First-principles data

At the vdW-DF-C09 level, Sn substituting for Sc in Sc6MoO12 in No. 148 (1/18 substitution) shows a computed widest gap near the Fermi level of 2.341 eV and a computed gap between filled and empty levels of 0.151 eV.
According to HSE06 hybrid DFT, the neutral Se vacancy (next to 2 Ba and 4 Ca) in ordered Ba0.75Ca0.25Se in No. 123 (supercell size: 32 atoms) has a computed widest gap near the Fermi level of 2.202 eV and a computed gap between filled and empty levels of 0.112 eV.
At the HSE06 hybrid DFT level, N substituting for O (next to 1 Fe) in K2NaFeO3 in No. 67 (1/12 substitution) shows a computed widest gap near the Fermi level of 1.944 eV, a computed gap between filled and empty levels of 1.944 eV, a net spin moment of the cell of 1 μB and a largest spin moment on one atom of 3.849 μB.
Measurements on MoO3 (Pnma) find an optical gap of 3.05 eV (approximate). According to DD-PBE0, orthorhombic MoO3 has a computed widest gap near the Fermi level of 3.596 eV and a computed gap between filled and empty levels of 3.596 eV.
When SrO (Fm-3m) is measured, the band gap is 6.0 eV. At the GW (G0W0@HSE06) level, rock-salt SrO shows a computed widest gap near the Fermi level of 5.296 eV and a computed gap between filled and empty levels of 5.296 eV.
At the HSE06 hybrid DFT level, neutral antisite P on the As sublattice (site 4 of 5) in InAl7PAs7 in No. 8 (supercell size: 32 atoms) shows a computed widest gap near the Fermi level of 2.010 eV and a computed gap between filled and empty levels of 2.010 eV.
At the DFT (PBEsol) level, the neutral Ru vacancy in Ba2RuH6 in No. 225 (supercell size: 36 atoms) shows a computed widest gap near the Fermi level of 1.773 eV and a computed gap between filled and empty levels of 0.000 eV.
Measurements on AgCl (phase not stated) find a band gap of 3.2 eV (50 K). According to TPSS, AgCl in No. 160 has a computed widest gap near the Fermi level of 1.484 eV and a computed gap between filled and empty levels of 1.484 eV.
According to DD-r2SCANH, NaLi2InF6 in No. 146 has a computed widest gap near the Fermi level of 11.45 eV and a computed gap between filled and empty levels of 11.45 eV.
Experimentally, undoped Mg2SiO4 (forsterite, Pnma) has an optical gap of 7.5 eV (single crystal, onset of absorption, possibly excitonic, band gap may be higher, optical transmission). According to r2SCAN meta-GGA, Se substituting for Mg (6-fold site) in Mg2SiO4 in Cmc21 (1 in 20) has a computed widest gap near the Fermi level of 2.970 eV and a computed gap between filled and empty levels of 2.970 eV.
Experimentally, undoped Li2CoSnS4 (monoclinic, Pc) has a band gap of 2.42 eV. At the r2SCAN meta-GGA level, neutral antisite Sn on the Li sublattice (site 1 of 2) in Li2CoSnS4 in No. 7 (supercell size: 32 atoms) (remark: doubtful) shows a computed widest gap near the Fermi level of 0.310 eV.
According to B3LYP, SnSb2Te4 in R-3m has a computed widest gap near the Fermi level of 0.948 eV and a computed gap between filled and empty levels of 0.948 eV.
According to r2SCAN50, the neutral In vacancy in In2Se5 in No. 87 (supercell size: 28 atoms) has a computed widest gap near the Fermi level of 1.571 eV, a net spin moment of the cell of 2.999 μB and a largest spin moment on one atom of 0.272 μB.
According to DFT (PBEsol), the neutral Y vacancy in MgY2HfO6 in No. 14 (supercell size: 40 atoms) has a computed widest gap near the Fermi level of 4.678 eV and a computed gap between filled and empty levels of 0.000 eV.
At the B1WC level, neutral antisite Au on the Bi sublattice in K5AuBi2 in No. 166 (supercell size: 32 atoms) (remark: doubtful: the k-mesh, or the interpolation on it, may be too coarse) shows a computed widest gap near the Fermi level of 0.546 eV, a computed gap between filled and empty levels of 0.546 eV, a net spin moment of the cell of 2 μB and a largest spin moment on one atom of 0.126 μB.
According to optB88-vdW, kesterite Cu2ZnGeTe4 has a computed widest gap near the Fermi level of 0.488 eV and a computed gap between filled and empty levels of 0.000 eV.